Simulation summary

DFT-r2SCAN gives InLi$_2$ (space group I4/mmm) a phonon resistivity ρ$_{ph}$ perpendicular to c at T = 300 K of 10.03 μΩ·cm, a 300 K lattice-scattering resistivity along c of 44.90 μΩ·cm, an electron-phonon coupling constant λ of 0.504 and an electronic mean free path at T = 300 K of 9.259 nm.